Computed values

platinum indium arsenide Pt<sub>2</sub>InAs (Pmn2<sub>1</sub>) by PBEsol -> lattice constant a 3.709 Å, lattice constant b 6.272 Å, lattice constant c 6.089 Å, density 13.60 g/cm³, mean distance to the nearest neighbour 2.569 Å, shortest distance between two atoms 2.515 Å
nickel gallium antimonide Ni<sub>3</sub>Ga<sub>2</sub>Sb<sub>2</sub> (C2/m), (110) surface plane, 7.3 Å thick by LDA -> density of states within about 0.2 eV of the Fermi level 0.510 states/eV per atom
nickel(II) bromide, substitutional sulfur on the bromine site in a sheet, substitution level 1/24 by PBEsol -> substitution energy 1.02 eV
gadolinium europium oxide GdEuO<sub>2</sub> (R3m), (11-20) surface plane, 3.8 Å thick by PBE -> surface energy 0.47 J/m2
1T-titanium diselenide, two-dimensional (2D) nanosheet, layer count 1 by LDA -> density of states within about 0.2 eV of the Fermi level 0.307 states/eV per atom
C<sub>3</sub>Si<sub>3</sub>N<sub>8</sub> (Pm) by PBEsol -> lattice constant a 6.924 Å, lattice constant b 2.669 Å, lattice constant c 7.065 Å
Na<sub>2</sub>O<sub>6</sub>IBr (P2<sub>1</sub>) by PBEsol -> computed band gap 3.88 eV
ordered InSe<sub>0.5</sub>S<sub>0.5</sub> (Cm), neutral sulfur antisite on the selenium site (site 2 of 3), 36 atoms/cell by PBE+D3 -> computed widest gap near the Fermi level 0.563 eV, computed gap between filled and empty levels 0.563 eV
cobalt nickel silicide CoNi<sub>2</sub>Si<sub>6</sub> (P-3m1), neutral silicon antisite on the nickel site, 36 atoms/cell by PBEsol -> density of states within about 0.4 eV of the Fermi level 0.263 states/eV per atom
Cd3SSeTe (P3m1) by HSE06 -> computed band gap 0.92 eV
molybdenum silicide MoSi (P2<sub>1</sub>3), substitutional gallium on the silicon site, doped with 12.5% gallium by LDA (remark: doubtful: the average over energy may be far from the value at the Fermi level itself, and can even change the other way) -> density of states within about 0.4 eV of the Fermi level 0.638 states/eV per atom
ordered Ge<sub>0.5</sub>Si<sub>2.5</sub>N<sub>4</sub> (Pm), neutral silicon vacancy defect (site 4 of 5), 28 atoms/cell by WC -> net spin moment of the cell 3.998 μB, largest spin moment on one atom 0.854 μB
vanadium nickel silicide VNiSi (F-43m), (110) surface plane, 9.6 Å thick by optB86b-vdW (remark: doubtful) -> density of states within about 0.2 eV of the Fermi level 0.745 states/eV per atom
scandium niobium carbide ScNbC<sub>2</sub> (R-3m), (11-20) surface plane, 7.9 Å thick by PBEsol -> density of states within about 0.2 eV of the Fermi level 0.385 states/eV per atom
cadmium chloride (P-4m2), two-dimensional (2D) nanosheet, 2-layer stack by PBE+D3 -> electron affinity 4.46 eV
intermetallic PtCuAl<sub>3</sub> (P-3m1), neutral platinum interstitial, 30 atoms/cell by LAK -> density of states within about 0.4 eV of the Fermi level 0.193 states/eV per atom